Simulation summary

We ran r²SCAN on Ni substituting for Si at the Σ11 (113)[1-10] symmetric tilt grain boundary in fluorite NiSi2 (one antisite atom per 0.72 nm²) (remark: not checked against measurements) and found that its segregation energy at the most stable site, relative to a substitutional site in bulk NiSi2 (negative = favorable segregation) is 0.24 eV.